First-principles data

1. cubic Ca2RhPd (No. 225), neutral missing calcium atom, periodic cell with 32 atoms: PBEsol density of states within about 0.4 eV of the Fermi energy 0.402 states/eV per atom
2. orthorhombic IrPd5 (No. 38): r²SCAN density of states within about 0.4 eV of the Fermi energy 1.693 states/eV per atom
3. tetragonal La5Ag4Al (No. 123): r²SCAN density of states within about 0.4 eV of the Fermi energy 0.926 states/eV per atom
4. Y2TaNbSi2 (P-4m2), neutral Ta interstitial, 24-atom cell: r²SCAN density of states within about 0.4 eV of the Fermi energy 0.598 states/eV per atom
5. RbHS (R3m), (11-20) surface, 10.3 Å film: HSE06 slab thickness between the outermost nuclei 8.922 Å, shortest nearest-neighbor distance 1.344 Å
6. rhombohedral Pb4S2SeTe (No. 166), (10-10) facet, slab thickness = 6.2 Å: r2SCAN+rVV10 surface energy σ 0.5 J/m²
7. Ru2PtCuAl2 (Cmmm), (010) surface, 12.6 Å film: r2SCAN+D3(BJ)-ATM+SOC density of states within about 0.2 eV of the Fermi energy 0.843 states/eV per atom
8. tetragonal ZrFe4Al8 (No. 139), neutral iron-on-aluminum antisite defect (12-fold site), periodic cell with 26 atoms: HSE06 density of states within about 0.4 eV of the Fermi energy 0.303 states/eV per atom, spin polarisation near the Fermi level -15.04 %, net spin magnetisation per cell 19.52 Bohr magnetons, maximum site-projected spin moment 2.923 Bohr magnetons
9. Ba2LaAg6 (P6/mmm), (10-10) surface, 21.6 Å film: r²SCAN workfunction 2.9 eV
10. trigonal ZrSi3S8 (No. 164): HSE06+D3(BJ) calculated E_g 1.1 eV
11. tetragonal Hf2PtPb (No. 123): PET-OMat-S (machine-learned potential) average volume per atom 20 Å³/atom
12. D019 Fe3Ge: PBEsol unit-cell parameter a 5.056 Å, c lattice constant 4.139 Å; vs experiment: a = 5.174, c = 4.222 Å (DO19 (Ni3Sn type), powder, X-ray diffraction)
13. ZnSiO3 (Pnma): r²SCAN heat of formation -2.3 eV/atom; vs experiment: ZnSiO3 (phase not stated): formation enthalpy -294.6 kcal/mol (298 K)
14. TiCr2O6 (P-31m): r²SCAN ρ 4.733 g cm⁻³, average nearest-neighbor distance ⟨d_NN⟩ 1.914 Å, unit-cell parameter a 4.818 Å, c lattice constant 4.326 Å, average distance d_avg from Cr to the 6 nearest atoms 1.907 Å
15. orthorhombic Hf2GeSiO8 (No. 65), neutral missing oxygen atom (next to 1 Ge, 1 Hf and 1 Si), 24 atoms per supercell, pure elements as reference: MACE-MPA-0 (machine-learned potential) E_form 4.0 eV
16. monoclinic TiTaO4 (No. 14), neutral missing titanium atom, periodic cell with 36 atoms: PBEsol density of states within about 0.4 eV of the Fermi energy 0.383 states/eV per atom, spin polarisation near the Fermi level 19.54 %, net spin magnetisation per cell 1.448 Bohr magnetons, maximum site-projected spin moment 0.354 Bohr magnetons
17. rhombohedral Ru6NiAl7 (No. 148), tin substitutional on aluminum (next to 2 Ni and 6 Ru), 1 in every 14 substituted: PET-MAD-S 1.6 (machine-learned potential) ΔE_sub 1.5 eV
18. trigonal In2Sn7 (No. 162), (10-10) facet, slab thickness = 9.9 Å: HSE06 (remark: doubtful: it includes the strain energy of another functional's geometry) surface energy σ 0.4 J/m²
19. Cr4Ru (I4/m): HSE06 calculated E_g 0.0 eV
20. Ni3Fe (P4/nmm), (100) surface, 6.1 Å film: SOGGA (remark: doubtful: it includes the strain energy of another functional's geometry) surface energy σ 2.9 J/m²
21. monoclinic Hf3Zr4TiN8 (No. 8), neutral missing nitrogen atom (site 8 of 8), periodic cell with 48 atoms: HSE06 density of states within about 0.4 eV of the Fermi energy 0.289 states/eV per atom
22. NaCuCd4In2S8 (Amm2): SevenNet-l3i5 (machine-learned potential) modulus of rigidity (Hill average) 14.54 GPa, Young's modulus (Voigt–Reuss–Hill average) 39.79 GPa, highest phonon frequency at q = 0 for the cell used in the calculation 315.2 1/cm, mixing enthalpy with respect to Fmm2 NaCd2InS4 and Fmm2 CuCd2InS4 10.90 meV/atom, Voigt-Reuss-Hill Poisson ratio ν_VRH 0.368, polycrystalline longitudinal elastic wave velocity v_l 4.072 km s⁻¹
23. hexagonal K2AgAuTe2 (No. 187): PBEsol bulk modulus B_0 30 GPa
24. orthorhombic MgLa2O4 (No. 64), copper substitutional on magnesium, 1 in every 4 substituted: TASK net spin magnetisation per cell 1 Bohr magnetons, maximum site-projected spin moment 0.631 Bohr magnetons
25. La3CoGa3Ge2 (P-62m), (10-10) surface, 6.2 Å film: HSE06 density of states within about 0.2 eV of the Fermi energy 0.363 states/eV per atom, spin polarisation near the Fermi level -4.56 %, maximum site-projected spin moment 1.595 Bohr magnetons
26. B-Nb2O5 (C2/c), V substituting for Nb, 8.33% V: HSE06 calculated largest energy gap near the Fermi level 3.776 eV, calculated E_LUMO − E_HOMO 3.776 eV; vs experiment: Nb2O5 (phase not stated): band gap 3.4 eV (n-type)
27. monoclinic Tl2InN3O6 (No. 5): PBEsol isotropic aggregate V_S 1.234 km s⁻¹, Debye temperature derived from elastic moduli 164.9 K
28. rhombohedral Al2B5N5As2 (No. 160), phosphorus substitutional on nitrogen (site 4 of 5), 20% P-doped: mBEEF density of states within about 0.4 eV of the Fermi energy 0.086 states/eV per atom
29. InAlAs2 (P3m1), (11-20) surface, 4.1 Å film: HSE06 calculated smallest valence-to-conduction band gap at the same k-point 2.688 eV
30. monoclinic InSbS (No. 12), two-dimensional (2D) nanosheet, 2-layer: mTASK electron affinity (EA) 2.7 eV
31. YNi2Zn (Pmma), (001) surface, 19.6 Å film: r2SCAN+rVV10 density of states within about 0.2 eV of the Fermi energy 0.639 states/eV per atom
32. trigonal In2NP (No. 156), neutral hydrogen interstitial, 32 atoms per supercell, pure elements as reference: r2SCAN+D3(BJ)-ATM+SOC (remark: doubtful: it includes the strain energy of another functional's geometry) E_form -0.1 eV